Calculated properties

gaseous ZnI2, name: zinc diiodide
functional: binary-encounter-Bethe (BEB) theory on G0W0 levels//ωB97X-D3(BJ)
remark: not checked against measurements
electron-impact ionization rate coefficient (Maxwellian electrons, kT = 2 eV): 6.6e-16 m³/s
electron-impact ionization rate coefficient (Maxwellian electrons, kT = 3 eV): 4.9e-15 m³/s
electron-impact ionization rate coefficient (Maxwellian electrons, kT = 5 eV): 2.8e-14 m³/s
electron-impact ionization rate coefficient (Maxwellian electrons, kT = 10 eV): 1.2e-13 m³/s

interstitial B at the Σ5 (310)[001] symmetric tilt grain boundary in CsCl-type NiAl, 1 B atom per 0.52 nm² of GB, loaded normal to the GB at 0 K, lateral dimensions fixed, 112-site bicrystal, minimum width 5.7 Å, GB spacing 13 Å, strain relative to the clean bicrystal length, tension positive
functional: DFT (r2SCAN)
remark: not fully relaxed
normal stress (at 18.75% strain): 16.1 GPa
normal stress (at 19.5% strain): 16.4 GPa
normal stress (at 21% strain): 15.9 GPa

SnO2 glass, reaction Sn-O + NH3 → Sn-NH2 + H-O of one molecule with one Sn-O bond, single typical site: bond length 2.06 Å, Sn under attack with 5 O neighbors, departing O with 3 Sn neighbors and angles to the bond of 119° and 131°
functional: r2SCAN+rVV10
remark: a learned potential made the glass; other bonds change too
zero-point correction to the energy of the molecule beside the bond before it reacts (relative to the free gas and the empty glass): 0.18 eV
zero-point correction to the transition-state energy (relative to the free gas and the empty glass): 0.03 eV
zero-point correction to the reaction energy (from the free gas and the empty glass): 0.14 eV

Rh thermal ALD on the Rh(211) surface with Rh(acac)3 as the precursor and O2 as the co-reactant, doses: 10 Pa for 2 s then 100 Pa for 10 s, with 5 s purges, acac: acetylacetonate
functional: a mean-field microkinetic model on optB88-vdW//rev-vdW-DF2 (worse than guessing on published processes)
remark: this model missed its lab check; every site acts as a step edge in the model; the model has no sink for the precursor's carbon, so any that stays limits growth; crowding rests on a rough rule; saturation is unsure, as dense layers rebuild the surface; self-limited growth
net Rh growth per cycle (200 °C): 1.2 atoms/nm²
net Rh growth per cycle (300 °C): 1.9 atoms/nm²
net Rh growth per cycle (400 °C): 1.4 atoms/nm²

freestanding HfO2 membrane with (111) faces and 3 cation layers, derived from the polar oIII polymorph (Pca2_1), P ∥ c, 4 × (O → 2 F) per face, 45 Å² cell
functional: r2SCAN+rVV10
remark: not checked against measurements; it may have no barrier to the lower form; only metastable
effective coordination number in cation layer 1 (counted from the polarization's positive face): 6.4
effective coordination number in cation layer 2 (counted from the polarization's positive face): 6.5
effective coordination number in cation layer 3 (counted from the polarization's positive face): 6.5

hafnon (HfSiO4), complex of phosphorus replacing silicon and a vacancy on the oxygen sublattice, charge -3, atom: O with 1 P at 1.71 Å and 2 Hf at 2.14 to 2.31 Å, 1.5 Å from the defect
functional: HSE06 ΔSCF on r2SCAN geometries
remark: such values missed their lab check
core-level O 1s binding-energy shift (relative to the perfect crystal): -1.49 eV

the gas-phase dissociative ionization e⁻ + Zr(MeCp)Me → ZrMe + MeCp⁺ + 2 e⁻
functional: CCSD(T)//ωB97X-D3(BJ)
remark: not checked against measurements; a ground state's spin is unsure; spin-contaminated
thermochemical threshold energy at 0 K: 12.66 eV

α-Al2O3, complex of calcium replacing aluminum and chlorine replacing oxygen, ground-state structure at each charge state q
functional: hybrid DFT (HSE06)
remark: the supercell may bias an open shell's anisotropy; not checked against measurements
transition level above the valence band top at a hydrostatic volume change of -1.5% (+1/0): 0.832 eV
transition level above the valence band top at a hydrostatic volume change of +1.5% (+1/0): 0.856 eV
transition level above the valence band top at -2% biaxial strain in the (001) plane (+1/0): 0.876 eV
transition level above the valence band top at +2% biaxial strain in the (001) plane (+1/0): 0.616 eV
transition level above the valence band top at -1% strain under uniaxial stress along [100] in the most favourable orientation (+1/0): 0.872 eV
transition level above the valence band top at +1% strain under uniaxial stress along [100] in the most favourable orientation (+1/0): 0.824 eV

a-InGaZnO (In:Ga:Zn = 4:2:3), Zn atom (bonded to 4 O; to 5 O without the defect; 2.31 Å from the defect) at an O vacancy (charge +2; the missing O was bonded to 2 In, 1 Ga and 1 Zn; nearest metals In at 2.1 Å, Zn at 2.3 Å, Ga at 2.5 Å, In at 2.7 Å and In at 3.4 Å)
functional: LAK on r2SCAN geometries
remark: such values missed their lab check; a learned potential made the glass
quadrupole coupling C_Q of ⁶⁷Zn: 31.5 MHz

bcc W Σ7(321)[-111] symmetric tilt GB with N solute, interstitial dopant, areal concentration 1.06×10¹⁸ m⁻²
functional: PBEsol + Landauer transport
remark: the same calculation in r2SCAN missed its lab check on pure metals' clean boundaries; may not be converged
specific resistance added to the clean boundary's: 0.050 fΩ m²
specific resistance: 1.16 fΩ m²
mean electron reflection probability: 51.4 %
Landauer conductance per area: 0.4441 ×10¹⁵ S/m²

a-InGaZnO (In:Ga:Zn = 3:1:2), O atom (neighbours Ga at 1.93 Å (which has 5 O), In at 2.18 Å (6 O), In at 2.20 Å (6 O), In at 2.23 Å (5 O); 3.97 Å from the defect) at an O vacancy with one H 2.0 Å away (charge -1; as H on metal; the missing O was bonded to 3 In; the metals nearest to the vacant site are In at 1.7 Å, In at 1.7 Å, In at 2.2 Å, Ga at 3.6 Å and Ga at 3.6 Å)
functional: r2SCAN ΔSCF
remark: not checked against measurements; a learned potential made the glass; metals trap two of the electrons, and in HSE06 such forms are almost never as stable as charge +1; without the cell's charged background, about 0.2 eV higher per unit of positive charge
core-level O 1s binding-energy shift (relative to its element's mean in the defect-free film): -0.36 eV

trigonal Pt2Al3 [P-3m1, trigonal], isolated [2-1-10] wire in vacuum, 0.58 nm in diameter,, 7 atoms per unit cell, composition Al4Pt3
functional: DFT (r2SCAN)
remark: not checked against measurements; magnetic here, unlike the bulk, perhaps spuriously
excess energy over the bulk crystal (0 K, surplus atoms referred to Pt metal): 1.254 eV/atom
excess energy per nominal surface area (0 K, surplus atoms referred to Pt metal): 1.83 J/m²

GaN, complex of manganese replacing gallium and silicon replacing gallium, charge 0, spin 5/2, about Cs symmetry, nucleus: Ga with 4 N at 1.90 to 1.96 Å, 3.19 Å from the atom with the most spin, mean of 2 alike
functional: r2SCAN on HSE06 geometries
remark: the isotropic part lacks core polarization; in a test radical the isotropic part was over 25% off the all-electron value
isotropic ⁶⁹Ga hyperfine coupling a: 10.4 MHz
axial ⁶⁹Ga hyperfine coupling b (A∥ = a + 2b): 0.58 MHz

gaseous Si(iPr)F3, name: trifluoro(isopropyl)silane
functional: G0W0@ωB97X-D3(BJ)//ωB97X-D3(BJ)
remark: not checked against measurements
binding energy of occupied level 14 (counted from the highest, with levels of like energy grouped): 20.6 eV
binding energy of occupied level 15 (counted from the highest, with levels of like energy grouped): 23.0 eV
binding energy of occupied level 16 (counted from the highest, with levels of like energy grouped): 25.6 eV
binding energy of occupied level 17 (counted from the highest, with levels of like energy grouped): 37.6 eV
binding energy of occupied level 18 (counted from the highest, with levels of like energy grouped): 38.4 eV

4H-SiC substrate with its polar faces covered by nitrided SiO2, C atom (bonded to 4 Si at 1.78 to 1.87 Å; 2.7 Å from the defect's centre; 1.6 Å into the 4H-SiC from the interface at the Si face (0001) of 4H-SiC) at interstitial H (charge +1; 1.1 Å into the amorphous SiO2 from the interface at the Si face (0001) of 4H-SiC) in a stack
functional: HSE06 ΔSCF
remark: atoms' shifts narrowly missed their lab check; one small model of the interface
core-level C 1s binding-energy shift (relative to the mean line inside the 4H-SiC without the defect): 0.29 eV

nonpolar orthorhombic Pbcn polymorph of Hf0.75Zr0.25O2 at an Al cation fraction of 6.25% and a compensating O-vacancy site fraction of 1.56%, zero stress, one Hf23Zr7Al2O63 special quasirandom structure (SQS)
functional: r2SCAN+rVV10
effective coordination number of O: 2.9
mean bond length of O: 2.067 Å

zinc-blende BP [F-43m], interstitial Pd, with the pure elements as reservoirs
functional: r2SCAN with HSE06 band edges
remark: a lower state may be missing; not checked against measurements
formation energy with Fermi level in mid gap: 5.72 eV
most stable charge with Fermi level in mid gap: 0.00 e

N vacancy plus O close to the interface between Si3N4 and a polar face of GaN, at a depth of 1.4 Å in GaN, measured from interface 1 between its Ga face (0001) and Si3N4
functional: HISS
remark: one site in one model; a lower state of another sort isn't counted; not checked against measurements
binding energy (positive if bound) relative to a free O atom (charge -1 before and after): 6.92 eV
binding energy (positive if bound) relative to a free O atom (Fermi level at the CBM of GaN): 7.24 eV

loss of one F atom from adsorbed SiF2I2 to the Co/Si-terminated CoSi2(110) surface, leaving SiFI2* and F*
functional: rev-vdW-DF2
remark: not checked against measurements
reaction energy (each species adsorbed separately): -0.82 eV

monoclinic ZrO2 [P21/c], C on O's site next to Y on Zr's site, charge +2, spin 1/2, on the O site with 3 Zr at a mean 2.09 Å, about C1 symmetry, nucleus: Zr with 7 O at 2.10 to 2.23 Å, 2.93 Å from the atom with the most spin
functional: DD-PBE0 on HSE06 geometries
remark: the isotropic part lacks core polarization
axial ⁹¹Zr hyperfine coupling b (A∥ = a + 2b): -2.24 MHz

bare hexagonal La2O3(0001), C atom (in C5H7O2; bonded to H and 2 C) of reacted acetylacetone (enol) (split into C5H7O2 (on La) and H (on O)), coverage 0.83 per nm²
functional: r2SCAN ΔSCF on r2SCAN+rVV10 geometries
remark: not checked against measurements; other products may be lower
initial-state part of the C 1s shift (relative to C bonded to H and 2 C in gaseous Hacac): 0.21 eV

gas-phase exchange reaction Hf(N(CH3)2)4 + SiCl4 → Hf(N(CH3)2)3Cl + SiCl3N(CH3)2
functional: PBE0-D3(BJ)//ωB97X-D3(BJ)
remark: not checked against measurements
reaction enthalpy at 298 K: -106.8 kJ/mol

substitutional Zn on an Hf site near the amorphous HfO2/amorphous In3GaZn2O8 interface, 1.7 Å from interface 2 in a-HfO2, coordinated by 6 O
functional: hybrid DFT (HSE06)
remark: one site in one model; a metastable level; involves a charge at which the stack's own anions bond to each other; this method missed its lab check
transition level above valence band of amorphous HfO2 (0/-1): 1.94 eV
transition level below conduction band of amorphous HfO2 (0/-1): 3.61 eV

a-Ga-Zn-O (cation ratio Ga:Zn = 1:5), Ga atom (bonded to 4 O; 3.41 Å from the defect) at an O vacancy (charge 0; the missing O was bonded to 2 Ga and 1 Zn; nearest metals Ga at 1.5 Å, Ga at 1.5 Å, Zn at 2.1 Å, Zn at 3.0 Å and Zn at 3.4 Å)
functional: DFT (r2SCAN)
remark: such values missed their lab check; a learned potential made the glass; the sign means little, as η is near 1
quadrupole coupling C_Q of ⁷¹Ga: -20.6 MHz
field-gradient asymmetry η: 0.93